We ran hybrid DFT (HSE06) on YScO₄ (space group Cm, #8) (-1% (001) biaxial strain) and found that its calculated band gap is 5.46 eV. When Cd₅OTe₄ (space group I4̄m2, #119) (under uniaxial strain of -3.6% in the [001] direction, other dimensions fixed) is calculated with GW (G0W0 from r2SCAN), the calculated band gap is 1.48 eV. When Hf2C (space group P-3m1) is calculated with HSEsol, the calculated band gap is 0.00 eV. We ran DD-PBE0 on C10H4F2O2S (space group Pnma) (at 6 GPa) and found that its calculated band gap is 4.87 eV. When Nb₆Cr₂Sn (space group Imm2, #44) (+3% (001) biaxial strain) is calculated with WC, the calculated band gap is 0.00 eV. When Tl₂AgSb (space group Amm2, #38) (P = 1 GPa) is calculated with hybrid DFT (HSE06), the calculated band gap is 0.00 eV. We ran hybrid DFT (HSE06) on La2NiO4 (space group I4/mmm) and found that its calculated band gap is 2.63 eV. When it is measured, the band gap is 4.0 eV (K2NiF4 type). We ran vdW-DF2 on Al₃Ga₄N₄P₃ (space group Imm2, #44) and found that its calculated band gap is 0.24 eV.